r2SCAN+D4 predicts that a neutral vacancy on the B sublattice in rhombohedral KBO₂ (R3̄c, #167) (48-site supercell) has a net magnetic moment of the simulation cell (spin only) of 1 μ_B and a maximum spin magnetic moment on a single atom of 0.394 μ_B.